Sr3LaTa3O12 (R3m) by r²SCAN => atomic volume 13.1 Å^3/atom
Sc2MgHf2 (R-3m) by r²SCAN => atomic volume 23.4 Å^3/atom
Zn4Mg8Y (I4/mmm) by r²SCAN => atomic volume 19.7 Å^3/atom
C15H16N2 (P-1) by r²SCAN+rVV10 => atomic volume 8.8 Å^3/atom
RhBa8P3I4 (R-3m) by r²SCAN+rVV10 => atomic volume 39.1 Å^3/atom
HfTi4Os (C2/m) by r²SCAN => atomic volume 17.1 Å^3/atom
SnPt2Mg2 (Immm) by r²SCAN => atomic volume 18.7 Å^3/atom
Cs2CuHgCl6 (I4/mmm) by r²SCAN+U+rVV10 => atomic volume 27.9 Å^3/atom
ScMnAgCl6 (P-31c) by r²SCAN+U => atomic volume 23.9 Å^3/atom
Th3LaN4 (Cmmm) by r²SCAN => atomic volume 17.6 Å^3/atom
K3Ca2RuO6 (C2/m) by r²SCAN => atomic volume 14.6 Å^3/atom
Ca3Si2N2 (P21/m) by r²SCAN => atomic volume 18.5 Å^3/atom
Al2Zn15Mg2 (R-3m) by r²SCAN => atomic volume 15.5 Å^3/atom
C12H16ClN3O2S (P-1) by r²SCAN+rVV10 => atomic volume 9.4 Å^3/atom
Cs4IO5 (I4) by r²SCAN+rVV10 => atomic volume 22.9 Å^3/atom
Ga6GeTe10 (C2) by r²SCAN+rVV10 => atomic volume 31.2 Å^3/atom
PuCsSF2 (Cmcm) by r²SCAN => atomic volume 24.7 Å^3/atom
PuTl3Sb2Te6 (C2/m) by r²SCAN+rVV10 => atomic volume 34.2 Å^3/atom
Sc2YCaS4 (P2/m) by r²SCAN => atomic volume 19.6 Å^3/atom
iron(III) tantalate (Pbcn) by r²SCAN+U => atomic volume 11.1 Å^3/atom
HgCuKS2 (P2/c) by r²SCAN+rVV10 => atomic volume 24.3 Å^3/atom
CuTl2Cl3F (Immm) by r²SCAN+U => atomic volume 24.1 Å^3/atom
ZrYSi (P4/nmm) by r²SCAN => atomic volume 22.9 Å^3/atom
MgCrTiP3O12 (R3c) by r²SCAN+U => atomic volume 11.9 Å^3/atom
K4MnNp3O12 (Im-3m) by r²SCAN => atomic volume 14.9 Å^3/atom
PdRu6Ta5 (Immm) by r²SCAN => atomic volume 15.5 Å^3/atom
AlNi5Sc6 (Cmmm) by r²SCAN => atomic volume 16.2 Å^3/atom
Mn2NaKCl6 (C2/c) by r²SCAN+U+rVV10 => atomic volume 28.1 Å^3/atom
GaZnZr2 (P21/m) by r²SCAN => atomic volume 19.0 Å^3/atom
Pa2ZnAl3 (P63/mmc) by r²SCAN => atomic volume 19.3 Å^3/atom
BaIn4I6 (Cm) by r²SCAN+rVV10 => atomic volume 41.6 Å^3/atom
ZnPdZr4 (P4/mmm) by r²SCAN => atomic volume 20.1 Å^3/atom